First-principles data

formula & space group & system & functional & remark & result \\
\hline
Fr4RbBr5 (100) surface & No. 71 & slab thickness = 10.2 Å & HISS & - & CBM depth below vacuum 1.43 eV \\
Ni2Cu4Al9 & No. 164 & Cd atom occupying a Cu lattice site (CdCu) (next to 8 Al and 3 Ni), 1 of 12 replaced & r2SCAN & - & length of lattice vector a 4.112 Å; c 14.78 Å; average nearest-neighbor distance at the 11-coordinate dopant site 2.709 Å; volumetric strain based on volume per atom 1.788 % \\
Y8SbB18 & C2/c & far pair & r²SCAN+SOC & - & density of states N(E) averaged over approximately EF ± 0.4 eV 0.248 states/eV per atom \\
W4Mo3C7 & No. 187 & Hf atom occupying a W lattice site (HfW) (site 2 of 2), Hf doping level: 8.33% & r²SCAN+SOC & - & density of states N(E) averaged over approximately EF ± 0.4 eV 0.228 states/eV per atom \\
rock salt TiN & - & Ba atom occupying a Ti lattice site (BaTi), 1 of 27 replaced & HSE06 & - & density of states N(E) averaged over approximately EF ± 0.4 eV 0.302 states/eV per atom \\
HfV3Al2C2 & No. 156 & - & HSE06 & - & density of states N(E) averaged over approximately EF ± 0.4 eV 0.376 states/eV per atom \\
MgIrZn2 & No. 139 & - & LDA & - & density of states N(E) averaged over approximately EF ± 0.2 eV 0.349 states/eV per atom; mean Fermi speed 7.101 10⁵ m/s \\
NbRu6Al5 & No. 71 & - & SG4 & doubtful: it includes the strain energy of another functional's geometry & formation energy -0.63 eV per atom \\
SnPb5S3Te3 & No. 8 & - & PBEsol & - & formation energy -0.40 eV per atom \\
Ga2TeSe & No. 156 & - & PBEsol+D3(BJ) & - & formation energy -0.37 eV per atom \\
La3IrPd2Sn3 & P-62m & neutral La interstitial, 27-atom cell, from the pure elements & HSE06 & doubtful: it includes the strain energy of another functional's geometry & formation energy E_f 5.25 eV \\
Heusler Rh2CuSn (110) surface & No. 225 & slab thickness = 4.3 Å & r²SCAN+SOC & - & density of states N(E) averaged over approximately EF ± 0.2 eV 1.057 states/eV per atom \\
MnFe5 & No. 191 & - & RPA@PBEsol & doubtful: it includes the strain energy of another functional's geometry & formation energy 0.34 eV per atom \\
Fe2AlGe & No. 123 & - & MS-B86bl & - & density of states N(E) averaged over approximately EF ± 0.4 eV 0.838 states/eV per atom; highest spin moment of any atom 0.003 μB \\
Fr2CuF6 & No. 225 & - & rVV10+U & doubtful: the cells may differ in a second way, such as a distortion that only some of them made, so their differences needn't come from the stated change & density of states N(E) averaged over approximately EF ± 0.4 eV 0.854 states/eV per atom \\
Mg4La2IrRh & Amm2 & (010) surface, 4.1 Å film & PBEsol & - & surface formation energy 0.83 J/m^2 \\